DFT results

compound & space group & case & theory & remark & result \\
\hline
GeH4 adsorbed on fluorinated rutile SnO2(110), with 4.7 terminal F and 4.7 bridging F per nm² & - & coverage 0.78 per nm², intact & r2SCAN+rVV10 & at best metastable, as a reacted form is lower in r2SCAN+rVV10 & adsorption-induced deformation energy of the surface 0.00 eV; distortion energy of the adsorbate, E_dist,ads 0.00 eV; interaction energy of the strained adsorbate and surface in the distortion/interaction analysis -0.22 eV; nonlocal dispersion component of E_ads -0.14 eV; ZPE change on adsorption 0.03 eV; harmonic wavenumber of the highest-frequency adsorbate mode 2195 cm^-1 \\
an O vacancy with added H near the interface of amorphous SiO2 on amorphous InGaZnO4 (model 2) & - & 0.5 Å into the amorphous InGaZnO4 from interface 2 & HSE06 & one site in one model; the defect moves or rebonds away from this site; a lower structure may be missing; the passivant doesn't stay bonded at the defect; includes a wider rearrangement of the stack; not checked against measurements & Eb(H) referenced to H interstitial 5.0 Å inside a-SiO2, bound > 0, EF = EV of a-InGaZnO4 0.18 eV; binding energy of H relative to interstitial H at 5.0 Å into the amorphous SiO2, positive for bound, EF at the a-InGaZnO4 midgap 0.18 eV \\
Langmuir–Hinshelwood reaction between NH3* and I* giving NH2* and HI* on Si-terminated HfSi(210) (axis convention b < c < a) & - & - & harmonic transition-state theory on r2SCAN+rVV10//rev-vdW-DF2 & the same calculation in rev-vdW-DF2 missed its lab check on barriers; a lower minimum lies just before the saddle & log10 k_fwd (s⁻¹ per site, unit coverages) at 200 °C -5.4; log10 k_fwd (s⁻¹ per site, unit coverages) at 300 °C -2.2; log10 k_fwd (s⁻¹ per site, unit coverages) at 400 °C 0.0 \\
bare GaN(10-10) surface & - & Cl atom (bonded to Ta, and to Ga of the surface; one of 4 alike) of intact adsorbed TaCl5, coverage 1.01 per nm² & HSE06 ΔSCF on r2SCAN+rVV10 geometries & not checked against measurements; partly dissociated, with a bond stretched by over 18% & Cl 2p3/2 core-electron binding-energy shift relative to molecular TaCl5 in the gas phase, Cl bound to Ta, mean over 5 atoms -1.96 eV \\
wurtzite aluminium nitride & - & (Ge_Al + Si_Al) complex, charge +1, spin 1/2, about Cs symmetry, nucleus: N with 3 Al at 1.87 to 1.91 Å and 1 Ge at 1.96 Å, 1.96 Å from the atom with the most spin & HSE06 & this charge is never the stable one & Np↑ − Np↓ in the atom's PAW sphere 0.086 electrons \\
hydroxylated α-Al2O3(0001) surface with 15.3 nm⁻² of bridging OH & - & reaction O-H* + Ti(OEt)4 → O-Ti(OEt)3* + EtOH (first ligand exchange), 1.37 nm² cell & RPBE//r2SCAN+rVV10 & not checked against measurements & initial-state adsorption energy ΔE_ads (negative if energetically favourable) 0.48 eV; E(separated products) − E(separated reactants) 0.45 eV; energy of the separated products relative to the separated reactants for the best site identified 0.39 eV; reaction energy from isolated reactants to adsorbed products (before desorption) 0.69 eV; E_des of the gas-phase product -0.24 eV \\
quartz (silicon(IV) oxide) & No. 154 & (As_Si + Zr_Si) complex, net spin 1 μB at charge 0 and 0 μB at charge -1 & r2SCAN & one charge is never the lowest (negative U); such barriers missed their lab check, and real ones can be far lower & height of the crossing point above the initial-state minimum in the configuration coordinate diagram, electron capture at q = 0 0.47 eV; Marcus barrier for electron capture in charge state 0 0.56 eV; Marcus barrier for hole capture in charge state -1 0.16 eV \\
N_i near the a-Al2O3/a-InGaZn4O7 interface & - & 1.7 Å into the amorphous InGaZn4O7 from interface 1, bonded to 1 Al + 2 O at charge +3, bonded to 1 O + 3 Zn at charge -1, Fermi level at the VBM of amorphous InGaZn4O7, against N2 molecules & HISS & one site in one model; not converged with the cell's size; its depth differs with its charge; not checked against measurements & ΔHf (q = +3) -3.68 eV; ΔHf (q = +2) -2.04 eV \\
amorphous In-Ga-Zn oxide (In:Ga:Zn = 2:3:1) & - & In atom (bonded to 6 O; 3.82 Å from the defect) at interstitial H (charge -1; as a hydroxyl; nearest metals Zn at 2.4 Å, Ga at 2.6 Å, In at 2.7 Å, In at 2.8 Å and Ga at 3.0 Å) & r2SCAN & not checked against measurements; a learned potential made the glass; it may ionize in a larger cell; metals trap two of the electrons, and in HSE06 such forms are almost never as stable as charge +1; without the cell's charged background, about 0.2 eV higher per unit of positive charge; with the core hole its sign may differ & initial-state ΔBE(In 1s) vs. the In mean in the defect-free film -0.22 eV; change in the atom's initial-state In 1s binding energy on introducing the defect -0.30 eV \\
interstitial Cl near the interface of amorphous HfO2 on amorphous InGaZn4O7 & - & 3.2 Å into the amorphous InGaZn4O7 from interface 2, bonded to 3 Hf + 1 In + 1 Zn at charge +3, bonded to 2 Zn at charge -1 & TASK & one site in one model; a metastable level in HSE06; the glass itself may hold the carrier; not converged with the cell's size; the same calculation in HSE06 missed its lab check & Fermi level above the amorphous InGaZn4O7 VBM at which charge states +1 and 0 have equal formation energy 0.47 eV \\
cluster of 5 Sn atoms on Si(111) with each top Si atom bonded to one CH3 & - & unreacted with the surface & PBEsol & the same calculation in r2SCAN+rVV10 missed its lab check; may include a change of the surface itself; the flat form isn't level & heaped or upright minus flat-lying energy difference -1.10 eV \\
gas-phase proton-transfer reaction Ta(OH)2F3 + H2O → Ta(OH)3F2 + HF & - & - & transition-state theory with Eckart tunneling on PW6B95-D3(BJ)//ωB97X-D3(BJ) & the same calculation in ωB97M-V missed its lab check on rates & log10(k∞/cm³ molecule⁻¹ s⁻¹) at 100 °C -15.7; log10(k∞/cm³ molecule⁻¹ s⁻¹) at 200 °C -15.0; log10(k∞/cm³ molecule⁻¹ s⁻¹) at 300 °C -14.5; log10(k∞/cm³ molecule⁻¹ s⁻¹) at 400 °C -14.2 \\
CH3O adsorbed on Rh(111) with an O precoverage of 11.9 nm⁻² & - & 1.01 nm² cell & r2SCAN+rVV10//rev-vdW-DF2 & the same calculation in rev-vdW-DF2 missed its lab check on clean surfaces; the slab's lower magnetic state isn't used & formation energy w.r.t. CH4(g) + H2O(g) + H2(g) 1.62 eV; ΔΔE_ads vs. clean surface (positive = weaker binding) 0.82 eV \\
hafnium zirconate (HfZrO4) & No. 7 & Mn_Hf defect, polar orthorhombic phase, Hf and Zr in alternate (001) planes, charge -1, spin 2, about C1 symmetry, nucleus: Zr with 7 O at 2.04 to 2.25 Å, 3.37 Å from the atom with the most spin & DD-PBE0 on HSE06 geometries & not checked against measurements & quadrupole interaction constant eQV_zz/h for zirconium-91 -22.8 MHz \\
sphalerite zinc telluride & - & In_Zn defect, charge +1, no free-carrier scattering, 1e20 defects/cm³ & HSE06 (partly with r2SCAN force constants) + T-matrix and Boltzmann transport & the same calculation in r2SCAN missed its lab check on dopants that give free carriers; the defect's scattering is probably a little low; the change in the bonds probably reaches beyond the atoms calculated & lattice thermal conductivity (LTC) at T = 200 K 24.2 W m-1 K-1; lattice thermal conductivity (LTC) at T = 400 K 11.5 W m-1 K-1; lattice thermal conductivity (LTC) at T = 600 K 7.05 W m-1 K-1 \\
wurtzite zinc monoxide & No. 186 & (Ag_Zn + V_Zn) complex, charge -2, spin 1/2, about Cs symmetry, nucleus: O with 3 Zn at 1.89 Å, 3.33 Å from the atom with the most spin, mean of 2 alike & r2SCAN on HSE06 geometries & in a test radical the isotropic part was over 25% off the all-electron value & ¹⁷O hyperfine coupling (Axx + Ayy + Azz)/3 -5.74 MHz; anisotropic ¹⁷O hyperfine coupling constant b (A∥ = a + 2b) -1.90 MHz \\